He–I pair (neutral atoms, isolated), head-on approach along the lowest potential curve found, at the stated c.m. energy by scalar-relativistic PBE0 (remark: not checked against measurements) -> apsis of the collision at 1000 eV 0.2899 Å, apsis of the collision at 3000 eV 0.1662 Å
P–Ar pair (neutral atoms, isolated), head-on approach along the lowest potential curve found, at the stated c.m. energy by scalar-relativistic PBE0 (remark: not checked against measurements) -> apsis of the collision at 1 eV 2.440 Å, apsis of the collision at 3 eV 1.895 Å, apsis of the collision at 10 eV 1.506 Å, apsis of the collision at 30 eV 1.236 Å, apsis of the collision at 100 eV 0.954 Å, apsis of the collision at 300 eV 0.668 Å